Crystal & Symmetry & System & Method & Result \\
\hline
manganese zinc gallium oxide (MnZnGa4O8) & F-43m & - & DFT (r2SCAN) & cell volume per atom 10.6 A^3/atom \\
CF5NS2 & P-1 & at 4.5 GPa & HSE06+D3 & computed minimum direct band gap 4.558 eV \\